DFT results

mBEEF predicts that Fr2CuCl5 in P4/mmm has a formation energy from the elements of -1.38 eV atom⁻¹.
MS-B86bl predicts that Ti2CrCN2 in Fmm2 (at 12 GPa) has a calculated electronic band gap of 0.00 eV.
DFT (PBEsol) gives Pb2Sn2MgCdSe6 in C2 a formation energy from the elements of -0.58 eV atom⁻¹.
MACE-MPA-0 (machine-learned potential) gives cubic lanthanum orthoferrite a relative energy E_rel (reference: P4/mbm structure) of 58.95 meV atom⁻¹.
TPSS predicts that ordered Ba0.25Sr0.75AuSn in C2/m has a N(E) within ~0.4 eV of EF of 0.578 states/eV per atom.
PET-OMat-S (machine-learned potential) predicts that a sheet of GaB3N2P2 has a mean 2D Young's modulus of 171.2 N/m.
PET-OMat-S (machine-learned potential) predicts that Ti2WGa2 in P4/mbm has a formation energy from the elements of -0.30 eV atom⁻¹.
MACE-MPA-0 (machine-learned potential) predicts that ZrFeBC in P4/nmm (remark: not the ground state) has an elastic tensor component C44 of 78.17 GPa, a νH of 0.284, a polycrystalline longitudinal sound velocity of 6.912 km/s, a shear sound speed (polycrystalline) of 3.796 km/s and an elastic Debye temperature θD of 568.0 K.
DFT (r2SCAN) gives NaTbO2 in I41/amd a volume of 13.7 Å^3/atom.
DFT (LDA) gives Mo3Se2S2Te2 in Cm a calculated direct band gap of 1.124 eV.
DFT (PBEsol) predicts that ordered In0.375Ga0.5Al0.125As in Pm (+1% biaxial strain in the (010) plane) has a volume of 25.1 Å^3/atom.
hybrid DFT (HSE06) gives Ba5Mg6 in P-6m2 a volume of 40.9 Å^3/atom.